Calculated properties

* Ca2AlNbO6 (space group P21/c), (001) surface: r2SCAN surface energy σ 1.41 J/m²